Computed values

- carbon-doped oxide (SiCOH) with one CH3 for every three Si (amorphous Si₃₀C₁₀O₅₅H₃₀ model), one HF molecule, most stable site in a single supercell, center 2.27 Å from the nearest unperturbed host atom, shortest guest–host distance d(H–O) = 1.67 Å: rev-vdW-DF2 on r2SCAN+rVV10 geometries (remark: not checked against measurements; the glass is a bond-switching model) E(host + dissolved gas) − E(host) − E(free gas) -0.45 eV
- TiB₂ (No. 191), point defect Ru_Ti: RPBE on r2SCAN geometries (remark: not checked against measurements; may not be converged with the cell's size) solution energy of Ru relative to bulk Ru and bulk Ti 3.75 eV
- amorphous silicon oxyfluoride (SiOF) whose F atomic fraction is 7% (represented by Si₃₆F₈O₆₈), one Cl2 molecule, most stable site in a single supercell, center 2.72 Å from the nearest unperturbed host atom, shortest guest–host distance d(Cl–O) = 2.97 Å: r2SCAN on r2SCAN+rVV10 geometries (remark: not checked against measurements; the glass is a bond-switching model) E(host + dissolved gas) − E(host) − E(free gas) -0.11 eV
- an extra Cu atom in borophosphosilicate glass with three B and two P to 14 Si, charge -1, Fermi level at mid-gap, mean over cells' lowest sites: r²SCAN (remark: not checked against measurements; the glass is a bond-switching model) formation energy in the Cu-rich limit (bulk Cu reference) 3.03 eV, solution energy with a gas-phase Cu atom as reference -0.86 eV
- TaN (No. 187), one O atom captured by the Ta monovacancy, O coordination: 2 Ta + 4 N, incl. E_f of the Ta vacancy, μ_O from O₂(g), μ_Ta from elemental Ta: r²SCAN (remark: not checked against measurements) solution energy E_sol excluding zero-point energy 2.68 eV, dissolution energy including zero-point vibrational energy 2.75 eV
- non-crystalline SiC hydrogenated to 42 at.% H (cell formula Si₄₀C₄₄H₆₀), one Kr atom, most stable site in a single supercell, center 2.82 Å from the nearest unperturbed host atom, shortest guest–host distance d(Kr–H) = 2.84 Å: PBE0-D3(BJ) on r2SCAN+rVV10 geometries (remark: not checked against measurements; the glass is a bond-switching model) E(host + dissolved gas) − E(host) − E(free gas) -0.36 eV
- extra La atom in PSG with P:Si = 1:8, q = +2, E_F = E_g/2 above the VBM, average of the lowest-energy sites of all cells: r2SCAN+rVV10 on r2SCAN geometries (remark: not checked against measurements; the glass is a bond-switching model; an electronic state is unsure) formation energy in the La-rich limit (bulk La reference) -1.38 eV, solution energy with a gas-phase La atom as reference -5.60 eV
- interstitially incorporated Na in amorphous W₄N, inserted into the largest voids, then relaxed, average over sites: r²SCAN (remark: not checked against measurements; a learned potential made the glass; the glass settled further at some sites) formation energy in the Na-rich limit (bulk Na reference) 2.63 eV
- amorphous SiN:H containing 20 at.% hydrogen (modeled as Si₄₄N₆₂H₂₆), one HF molecule, most stable site in a single supercell, center 2.1 Å from the nearest unperturbed host atom, shortest guest–host distance d(H–N) = 1.70 Å: r2SCAN+rVV10 (remark: not checked against measurements; the glass is a bond-switching model; for the intact gas, which may also react with the glass) E(host + dissolved gas) − E(host) − E(free gas) -0.70 eV, zero-point energy (ZPE) contribution to the energy of solution 0.07 eV
- Si₂₈B₆P₄O₇₅ glass (a borophosphosilicate with Si, B and P in the atomic proportions 14:3:2), one Kr atom, most stable site in a single supercell, center 3.02 Å from the nearest unperturbed host atom, shortest guest–host distance d(Kr–O) = 3.15 Å: PBE0-D3(BJ) on r2SCAN+rVV10 geometries (remark: not checked against measurements; the glass is a bond-switching model) E(host + dissolved gas) − E(host) − E(free gas) -0.19 eV
- added Sr atom in organosilicate glass (SiCOH), methyl-to-silicon ratio 2:3, q = +2, E_F = E_g/2 above the VBM, average of the lowest-energy sites of all cells: r²SCAN (remark: not checked against measurements; the glass is a bond-switching model) formation energy in the Sr-rich limit (bulk Sr reference) -1.40 eV, solution energy with a gas-phase Sr atom as reference -3.23 eV
- amorphous SiO2 of low density, one HF molecule, at one cell's lowest site, centred 2.49 Å from the nearest atom of the undisturbed glass, closest contact H to O 1.59 Å: r2SCAN on r2SCAN+rVV10 geometries (remark: not checked against measurements; the glass is a bond-switching model) E(host + dissolved gas) − E(host) − E(free gas) -0.41 eV